{"formula": "BiIn2SbTe6", "sg": "Pm", "xc": "DFT-LDA", "formation energy [eV per atom]": -0.2}
{"formula": "Mg2BiSbO6", "sg": "R-3", "xc": "DFT (PBEsol)", "formation energy [eV per atom]": -1.9}
{"formula": "Pb2PtS6", "sg": "C2/m", "xc": "r2SCAN+rVV10", "formation energy [eV per atom]": -0.3}
{"formula": "InSc2Al2N5", "sg": "Imm2", "xc": "DFT (PBEsol)", "formation energy [eV per atom]": -1.2}
{"formula": "InAsO4", "sg": "Cmcm", "xc": "r2SCAN+rVV10", "formation energy [eV per atom]": -1.6, "observed": "InAsO4 (phase not stated): formation enthalpy = -233.8 kcal/mol (298 K)"}
{"formula": "NaLa2TaS4O2", "sg": "P1", "xc": "DFT (PBEsol)", "formation energy [eV per atom]": -2.1}
{"formula": "SrYAgS3", "sg": "Cmcm", "xc": "r2SCAN meta-GGA", "formation energy [eV per atom]": -1.9}
{"formula": "HgPb3S2Se2", "sg": "Pmm2", "xc": "DFT-LDA", "formation energy [eV per atom]": -0.4}
{"formula": "Ba2PdSe", "sg": "R-3m", "xc": "DFT (PBEsol)", "formation energy [eV per atom]": -1.2}
{"formula": "Mo4GeSn3", "sg": "P-43m", "xc": "TM", "formation energy [eV per atom]": 1.6}
{"formula": "ZrV3C2N2", "sg": "Pmmm", "xc": "WC", "remark": "doubtful: it includes the strain energy of another functional's geometry", "formation energy [eV per atom]": -1.1}
{"formula": "YAlGe", "sg": "P-62m", "xc": "HSE06 hybrid DFT", "remark": "doubtful: it includes the strain energy of another functional's geometry", "formation energy [eV per atom]": -0.6}
{"formula": "Au3VSSe3", "sg": "R3m", "xc": "DFT (PBEsol)", "formation energy [eV per atom]": -0.2}
{"formula": "Sn2TiO4", "sg": "P42/mbc", "xc": "HSE06 hybrid DFT", "formation energy [eV per atom]": -2.1}
{"formula": "AlNb2Mo3", "sg": "Cmmm", "xc": "MACE-MPA-0 (machine-learned potential)", "formation energy [eV per atom]": -0.1}
{"formula": "VIr", "sg": "Cmcm", "xc": "r2SCAN+SOC", "formation energy [eV per atom]": -0.6}